Computed values

C10H18O4Pb (space group P-1), holes / HSE06 + spin-orbit coupling / Seebeck coefficient at 300 K (doping 1e+18 per cm³) 650 μV/K / Seebeck coefficient at 300 K (doping 1e+19 per cm³) 452 μV/K / Seebeck coefficient at 300 K (doping 1e+20 per cm³) 252 μV/K / Seebeck coefficient at 300 K (doping 1e+21 per cm³) 56 μV/K
tetragonal magnesium indium telluride (space group P-42m) / r2SCAN and r2SCAN+rVV10 / highest polar longitudinal frequency 275 cm-1
monoclinic trimagnesium diarsenate (space group P21/c), p-type carriers / r2SCAN + spin-orbit coupling (remark: The holes are so heavy that they may hop rather than move in bands, which the calculation assumes) / highest power factor over relaxation time (300 K) 16 ×10¹⁰ W/(m K² s) / highest power factor over relaxation time (600 K) 14 ×10¹⁰ W/(m K² s) / highest power factor over relaxation time (900 K) 12 ×10¹⁰ W/(m K² s)
orthorhombic AgIn2SbTe2 (space group Cmc21) / HSE06 + spin-orbit coupling / undoped conductivity over relaxation time (300 K) 0.0014 ×10¹⁸ per Ω m s / undoped conductivity over relaxation time (600 K) 0.11 ×10¹⁸ per Ω m s / undoped conductivity over relaxation time (900 K) 0.57 ×10¹⁸ per Ω m s
1T-titanium(IV) selenide (space group P-3m1) / r2SCAN + spin-orbit coupling (remark: The undoped crystal's own electrons and holes change the coefficient by 10 μV/K or more up to 10²⁰ per cm³ at 300 K, up to 10²¹ at 600 K and up to 10²¹ at 900 K, and the second set's often at heavier doping and lower temperature too. Those values, of which some even have their sign reversed, hang on the overlap, and on giving electrons and holes the same relaxation time. r2SCAN can close a real gap. HSE06 gives these bands no gap) / undoped Seebeck coefficient (300 K) -15 μV/K / undoped Seebeck coefficient (600 K) -19 μV/K / undoped Seebeck coefficient (900 K) -16 μV/K
tetragonal CuIn5Se4S4 (space group P-42m), p-type carriers / HSE06 + spin-orbit coupling / Seebeck coefficient at 900 K (doping 1e+18 per cm³) 787 μV/K / Seebeck coefficient at 900 K (doping 1e+19 per cm³) 608 μV/K / Seebeck coefficient at 900 K (doping 1e+20 per cm³) 410 μV/K / Seebeck coefficient at 900 K (doping 1e+21 per cm³) 214 μV/K
CaPdP2O7 (space group Imma), at 600 K / DFT-r2SCAN / lattice thermal conductivity 2.0 W/(m K) / isotopically pure lattice thermal conductivity 2.0 W/(m K) / lattice thermal conductivity in 100 nm grains 1.8 W/(m K) / lattice thermal diffusivity 0.72 mm²/s / isochoric heat capacity 2.85 MJ/(m³ K) / heat capacity weighted anharmonic linewidth percent of frequency 3.5
tetragonal MgZnSnSe4 (space group I-4) / r2SCAN and r2SCAN+rVV10 / electronic permittivity 6.24 / ionic permittivity 2.94 / refractive index 2.50 / birefringence 0.096 / reflectance below the gap 0.183 / electronic polarisability 28.0 Å³ per formula unit